- Mo2SeS3, freestanding sheet: LDA conduction-band effective mass 0.52 m0
- Al3GaSb2As2 (Fmm2): PBE (remark: doubtful) conduction-band effective mass 0.07 m0
- Mg2CdZnS4 (magnesium cadmium zinc sulfide) (Cm): PBEsol conduction-band effective mass 0.19 m0
- Sr2HfTiO6 (strontium hafnium titanium oxide) (Amm2): PBE (remark: doubtful) conduction-band effective mass 2.87 m0
- CaPbZrTiO6 (Pm), +2% biaxial strain in the (010) plane: PBEsol (remark: doubtful) conduction-band effective mass 1.07 m0
- BaS2 (barium sulfide) (C2/c), +2.25% shear strain between [100] and [010]: r2SCAN (remark: doubtful) conduction-band effective mass 0.45 m0
- Na3LiS4 (P-3m1), +1.2% biaxial strain in the (0001) plane: LDA conduction-band effective mass 0.76 m0
- Si2C3 (I-4m2), +1.2% uniaxial strain along [001]: GFN1-xTB (tight binding) conduction-band effective mass 0.54 m0
- Li4SiO4 (Cmcm): vdW-DF-cx conduction-band effective mass 0.60 m0
- Ba2SrTi3O9 (barium strontium titanium oxide) (Pm): PBEsol conduction-band effective mass 0.66 m0
- YInN2 (R-3m), on the lattice of ScInN2: WC conduction-band effective mass 0.53 m0
- NbOCl3 (P-42_1m), +2.4% uniaxial strain along [100]: r²SCAN+D3(BJ) (remark: doubtful: the differences between the cells may be largely numerical noise or rounding) conduction-band effective mass 6.25 m0
- AlB7N8 (P-6m2), at 3 GPa: optB88-vdW conduction-band effective mass 0.54 m0
- SnSi3O8 (C2), on the lattice of GeSi3O8: LDA conduction-band effective mass 0.58 m0
- Ba3SrNb2O9 (barium strontium niobium oxide) (P6_3/mmc), at 4 GPa: WC conduction-band effective mass 1.39 m0
- Sc2In3B3N8 (Pm): LDA conduction-band effective mass 0.27 m0